First-principles data

Calculations on F_O in amorphous In-Ga-Zn-O (In:Ga:Zn = 2:1:1) (O site originally coordinated by Ga (1.87 Å) and two In (2.10, 2.25 Å), E_F at the CBM, referenced to ½F2 and ½O2) with r²SCAN (remark: a learned potential made the glass; not checked against measurements; one site in one model) yield an energy required to form the defect in charge state +1 of -1.31 eV.
Calculations on the etch step HCl(g) → Cl (on 3 Cu) + H (on 3 Cu) (HCl breaking its H-Cl bond) on bare Cu(111) (0.88 nm² cell) with transition-state theory on r2SCAN+rVV10 (remark: not checked against measurements) yield a log10(k/s⁻¹) from the adsorbed state at 25 °C of 11.2, a log10(k/s⁻¹) from the adsorbed state at 250 °C of 11.4 and a log10(k/s⁻¹) from the adsorbed state at 600 °C of 11.6.
Calculations on polar orthorhombic (Pca21) ZrO2 with Gd on 12.5% of the cation sites and Nb on 12.5% of the cation sites (stress-free, one Zr24Gd4Nb4O64 SQS, monodomain, 1 = long axis, 3 = polarization direction with fluorite as the nonpolar reference) with r2SCAN+rVV10 (remark: not checked against measurements) yield a piezoelectric tensor element e33 of -2.44 C/m², a piezoelectric tensor element e31 of -2.60 C/m², a piezoelectric tensor element e32 of -2.43 C/m², a piezoelectric tensor element e15 of -0.35 C/m² and a piezoelectric tensor element e24 of 0.87 C/m².
Calculations on GaF2(OH)⁻(g) → GaF(OH)⁻(g) + F(g) with ωB97M-V//ωB97X-D3(BJ) (remark: not checked against measurements) yield a dissociation energy (T = 0 K) of 4.04 eV.
With PBEsol (partly with r2SCAN force constants) + T-matrix and Boltzmann transport, we obtain for a beryllium dopant on an aluminum site (Be_Al) in corundum (alumina) (q = +3, Be relaxed off-site, no electron–phonon scattering, defect density 1e20 cm⁻³, isotropic average) (remark: the same calculation in r2SCAN missed its lab check on dopants that give free carriers) a κ_L (300 K, defect mass perturbation only) of 35.5 W/(m·K).
With DD-RSH-CAM, we obtain for a palladium interstitial defect (Pd_i) in rutile tin dioxide (P4_2/mnm, #136) (remark: a lower state may be missing; this method missed its lab check on levels) a free-to-bound emission linewidth at 300 K (hole capture in charge state +2) of 0.70 eV.
With r2SCAN ΔSCF on r2SCAN+rVV10 geometries, we obtain for a C atom (bonded to 4 C) of intact adsorbed tBuCOOH on (2×2)-O_hcp/Ru(0001) at θ_O = 0.25 (at a coverage of 0.99/nm²) (remark: not checked against measurements; the hole is probably overscreened in this small cell) a core-level C 1s binding-energy shift (relative to C bonded to 4 C in gaseous tBuCOOH, after adding the adsorbate-free surface's work function) of -0.48 eV and a final-state (screening) part of the C 1s shift (relative to C bonded to 4 C in gaseous tBuCOOH, after adding the adsorbate-free surface's work function) of -1.44 eV.
Calculations on the gas-phase ion-pair formation e⁻ + SiF3(OSiMe3) → SiF3⁻ + OSiMe3⁺ (rearranged) + e⁻ with ωB97M-V//ωB97X-D3(BJ) (remark: not checked against measurements) yield a thermochemical threshold E_th(0 K) of 9.70 eV.
With r²SCAN, we obtain for interstitial H in amorphous Ga-Zn oxide (Ga:Zn = 5:1) (charge 0, with H bonded to Ga at 2.04 Å, Ga at 2.14 Å, and 2.00 Å from the nearest O) (remark: a learned potential made the glass) a Bader atomic charge of H of -0.11 e.
Calculations on the gas-phase pre-insertion complex of SiH(CH3)3 and SiH2 leading to CH3Si(CH3)2SiH3 (spin-zero state) with ωB97X-D3(BJ) yield a r_Si–H (bond cleaved in the reaction) of 1.60 angstrom, a Mayer bond index of the Si-H bond that the reaction cleaves of 0.51, an internuclear distance R(Si–Si) of the bond created by the reaction of 2.80 angstrom, a Si–Si Mayer bond order (bond formed in the reaction) of 0.38, a Si-H bond distance (bond that forms during the reaction) of 1.65 angstrom and a Mayer bond order of the Si–H bond formed in the reaction of 0.43.
With rev-vdW-DF2, we obtain for an ordered monolayer of the sulfonic acid C18H38O3S (R-SO3H → RSO3* + H*, R = octadecyl, H* on a surface anion) on clean (111) facet of Cu2O (3-molecule cell, 4.84 molecules/nm²) (remark: not checked against measurements; a non-stoichiometric surface may be more stable; not every molecule is bonded to the surface; protons moved, so the layer isn't quite the equation's product; includes a rearrangement of the surface) a grafting energy per molecule from the vapour onto the ungrafted surface (favourable when negative) of -3.00 eV and an areal reaction energy ΔE/A (uncoated surface and gas as reference, ΔE < 0 favorable) of -14.5 eV/nm².
With r²SCAN, we obtain for Pca2_1 Hf0.5Zr0.5O2:Y with 6.25% Y on the cation sublattice and 1.56% compensating plus 3.12% uncompensated V_O on the O sublattice (fully relaxed, single Hf15Zr15Y2O61 SQS) (remark: not checked against measurements) a polycrystalline bulk modulus in the Hill approximation of 200 GPa and a Hill shear modulus, G_H of 97 GPa.
With r2SCAN ΔSCF on r2SCAN+rVV10 geometries, we obtain for a surface O atom (bonded to H and Si, and to Nb of the adsorbate; donating an H bond to O; 0.1 Å below the adsorbate-free surface's top heavy atom) beside intact adsorbed NbCl5 on amorphous SiO2 with 4.1 OH per nm² (coverage 0.69 per nm²) (remark: its lab check passed, but had no case like this; one small patch, and a learned potential made the glass; the surface is metastable, as it has a lower form) an O 1s core-electron binding energy (CEBE) from the adsorbate-free substrate's vacuum level on a scale anchored to one measured line of 538.57 eV, an O 1s BE shift from the substrate signal of 0.37 eV, an O 1s initial-state shift vs. the substrate line of 0.53 eV and a screening component of the substrate-referenced oxygen 1s binding-energy shift of -0.16 eV.
With ωB97M-V//ωB97X-D3(BJ), we obtain for the gas-phase fragmentation of MoOF⁺ to F⁺ and neutral MoO (remark: not checked against measurements) a dissociation energy (T = 0 K) of 15.05 eV.
With r2SCAN on r2SCAN+rVV10 geometries, we obtain for an O atom (in O2; bonded to O, and to Si of the surface; one of 2 alike) of reacted O2 (inserted into a surface Si-Si bond) on Si0.5Ge0.5(100) with every Si–Ge dimer saturated by OH (on Si) and H (on Ge), adjacent dimers in a row oppositely oriented (at a coverage of 0.82/nm²) (remark: one random arrangement of the alloy; other products may be lower; less sure, as electrons probably drifted into a level that the hole pulls down) an atoms-in-molecules (AIM) charge on O with the core vacancy present and its charge counted of -0.56 e and an increase in the adsorbate's Bader electron population with the core hole (an overestimate of the charge transfer) of 0.64.
With harmonic transition-state theory on optB88-vdW//rev-vdW-DF2, we obtain for the elementary step SiF2(CH3)2* + * → SiF(CH3)2* + F* on W(110) (remark: the same calculation in rev-vdW-DF2 missed its lab check on barriers; DFT didn't follow the whole path) a log10 of the forward rate constant in s⁻¹ at 200 °C of 8.1, a log10 of the forward rate constant in s⁻¹ at 300 °C of 8.8, a log10 of the forward rate constant in s⁻¹ at 400 °C of 9.3, a 300 °C reverse rate constant per site at unit coverages, log10(k/s⁻¹) of 6.3 and a log10 of the reaction probability per gas-surface collision at 300 °C of -2.9.
Calculations on YGe3 (Cmcm, #63) (r2SCAN-optimized geometry with lattice parameters c < a < b) with HSE06 + Boltzmann transport with a constant mean free path (remark: the same calculation in r2SCAN missed its lab check; so anisotropic that a polycrystal's value can lie far from the mean) yield an apparent Hall density at T = 295 K based on the magnitude of the average R_H of 17.7 ×10²² cm⁻³ and a ratio of Hall mobility to mean free path (in nm) at 295 K of 0.217 cm²/(V s).
Calculations on the gas-phase oxidative addition Mo(CH2CHCH2)Cp(CO) + HI → MoH(CH2CHCH2)CpI(CO) with ωB97M-V//ωB97X-D3(BJ) (remark: this method missed its lab check on transition metals' reaction enthalpies) yield an enthalpy of reaction at 298 K of -130.6 kJ mol⁻¹, a Gibbs free energy of the products relative to the reactants at 100 °C and 1 bar of -70.7 kJ mol⁻¹, a Gibbs free energy of the products relative to the reactants at 200 °C and 1 bar of -54.5 kJ mol⁻¹, a Gibbs free energy of the products relative to the reactants at 300 °C and 1 bar of -38.2 kJ mol⁻¹ and a Gibbs free energy of the products relative to the reactants at 400 °C and 1 bar of -22.0 kJ mol⁻¹.
With rev-vdW-DF2 on r2SCAN+rVV10 geometries, we obtain for one Kr atom in organosilicate glass (SiCOH) with two methyl groups to three Si (modelled as Si27C18O45H54) (at one cell's lowest site, centred 3.12 Å from the nearest atom of the undisturbed glass, closest contact Kr to H 3.15 Å) (remark: not checked against measurements; the glass is a bond-switching model) a ΔE_sol (free gas → dissolved state, negative if exothermic) of -0.24 eV.
With B2GP-PLYP-D3(BJ)//ωB97X-D3(BJ), we obtain for the electron-induced cleavage of a free Mo(CO)4(PF3) molecule into neutral Mo(CO)3(PF3), the CO⁺ fragment ion and 2 outgoing electrons (remark: not checked against measurements) a thermochemical threshold E_th(0 K) of 15.76 eV.
With DD-RSH-CAM, we obtain for a tungsten dopant on an yttrium site (W_Y) in YAG (YAG) (Ia-3d, #230) (remark: spin-orbit coupling matters here, and is left out; less sure for a partly filled d or f shell; the carriers may be the host's own; a charge may not be stable; the host's gap may be too wide) a transition level ε(−/0) measured from the VBM of 7.13 eV and a transition level ε(−/0) measured down from the CBM of 0.96 eV.
With B2GP-PLYP-D3(BJ)//ωB97X-D3(BJ), we obtain for the reaction IrH(PF3)2(g) → Ir(PF3)2(g) + H(g) (remark: not checked against measurements) an energy required to break the bond at T = 0 K of 3.13 eV.
Calculations on tetrakis(dimethylamido)hafnium adsorbed on bare amorphous HfO2 (1.19 nm² cell) with r2SCAN+rVV10 (remark: one patch of a glass that a learned potential made; the adsorbed molecule has a nearly broken bond) yield a change in surface dipole moment per simulation cell upon adsorption (positive when its positive end faces outward) of 0.72 e Å, a zero-point energy correction to the adsorption energy of 0.17 eV and a ΔS_ads (harmonic, 250 °C, 1 bar) of -295 J/(mol K).
With RPBE//rev-vdW-DF2, we obtain for COH(ads) → OH(ads) + C(ads) on Si-terminated Mo5Si3(110) (remark: not checked against measurements) a reaction energy E_rxn, non-interacting separate adsorbates of -0.06 eV.
Calculations on a cobalt interstitial defect (Co_i) in diamond cubic silicon (Fd-3m, #227) (charge state +1, S = 1, approximately T_d symmetry) with HSE yield a spin population summed over all Co atoms of 1.81 electrons and a spin population summed over all Si atoms of 0.19 electrons.
With HSE, we obtain for an oxygen dopant on a phosphorus site (O_P) in zinc-blende indium phosphide (charge 0, spin 1/2, about Td symmetry, nucleus: In with 1 O at 2.31 Å and 3 P at 2.58 to 2.59 Å, 2.31 Å from the atom with the most spin, mean of 4 alike) (remark: the isotropic part lacks core polarization) an indium-115 isotropic HFC constant of 834 MHz and an axial hyperfine parameter b for indium-115 (with A∥ = a + 2b) of 26.3 MHz.
With harmonic transition-state theory on r2SCAN+rVV10//rev-vdW-DF2, we obtain for CH3CH(ads) → CH3(ads) + CH(ads) on ZrSi2(021) (Si termination, axis order c < a < b) (remark: the same calculation in rev-vdW-DF2 missed its lab check on barriers) a log10 of the forward rate constant in s⁻¹ at 200 °C of -8.7, a log10 of the forward rate constant in s⁻¹ at 300 °C of -5.0, a log10 of the forward rate constant in s⁻¹ at 400 °C of -2.3 and a 300 °C reverse rate constant per site at unit coverages, log10(k/s⁻¹) of -14.3.
With B2GP-PLYP-D3(BJ)//ωB97X-D3(BJ), we obtain for the gas-phase dissociative ionization e⁻ + Ru(PhEt)(cod) → Ru(cod)⁺ + PhEt + 2 e⁻ (PhEt: ethylbenzene, cod: 1,5-cyclooctadiene) (remark: not checked against measurements) a thermochemical threshold E_th(0 K) of 9.31 eV.
With r²SCAN, we obtain for a substitutional beryllium dopant (Be_C) in cubic diamond (carbon) (remark: this charge state isn't settled) a Be–C nearest-neighbour bond length for charge 0 of 1.60 angstrom and an off-center distance of the Be dopant, charge state 0 of 0.15 angstrom.
With r2SCAN+rVV10, we obtain for wurtzite Al0.67Sc0.33N with As on 2.08% of the anion sites (stress-free, one quasi-random Al32Sc16N47As cell, single domain) (remark: not checked against measurements) an elastic constant C11 of 305 GPa, an elastic constant C12 of 150 GPa, an elastic constant C13 of 127 GPa, an elastic constant C33 of 217 GPa and an elastic constant C44 of 99 GPa.
With ωB97M(2)//PBE0-D3(BJ), we obtain for the gas-phase reaction AlCl(OH)2 → AlCl(OH) + OH (remark: not checked against measurements) a ΔH_diss(298 K) of the bond of 532.6 kJ mol⁻¹.
With ωB97M-V//ωB97X-D3(BJ), we obtain for electron-impact ion-pair formation of Y⁺ and H⁻ from gas-phase YH (remark: not checked against measurements; a ground state's spin is unsure; spin-contaminated) a thermochemical threshold E_th(0 K) of 8.20 eV.